Simulation summary

MS-PBEl predicts that a neutral native Mg interstitial (Mg_i) in Ir4MgSr2Sb3 (P-4m2) (30-site supercell) has a density of states within about 0.4 eV of the Fermi level of 0.477 states/eV per atom.
DFT-r2SCAN gives a neutral Nb-on-Pt antisite (next to 2 Nb and 10 Pt) in NbPt7 (C2/m) (32-atom cell) a density of states within about 0.4 eV of the Fermi level of 0.699 states/eV per atom.
rMGGAC predicts that a neutral vacancy on the La sublattice (VLa) in Al3RhLa3Ge2 (P31m) (27-site supercell) has a density of states within about 0.4 eV of the Fermi level of 0.340 states/eV per atom.
DFT-r2SCAN gives a Li-for-Ni substitution (LiNi) in CuAl2-type NiTa2 (Li doping level: 12.5%) a density of states within about 0.4 eV of the Fermi level of 0.886 states/eV per atom.
DFT-PBEsol gives Ga3Mn3PtPd2Ba3 (Cm) a density of states within about 0.4 eV of the Fermi level of 0.685 states/eV per atom, a spin polarisation near the Fermi level of -27.93 %, a largest spin moment on one atom of 3.386 μB and an energy of mixing from BaPdMnGa and BaPtMnGa in the R3m structure of -0.595 meV/atom.
HSE06+D3(BJ) gives a neutral O interstitial in Sn2S3Te (P1) (24-atom cell) a density of states within about 0.4 eV of the Fermi level of 0.097 states/eV per atom.
DFT-r2SCAN predicts that Ag2BaGe2 (I4/mmm) has a density of states within about 0.4 eV of the Fermi level of 0.353 states/eV per atom.
DFT-PBEsol predicts that neutral Mn on the Ti site (MnTi) (next to 12 Mn and 4 Ti) in Mn3Ti (P3m1) (36-site supercell) has a density of states within about 0.4 eV of the Fermi level of 1.307 states/eV per atom, a spin polarisation near the Fermi level of -1.55 %, a net spin moment of the cell of 10.95 μB and a largest spin moment on one atom of 2.733 μB.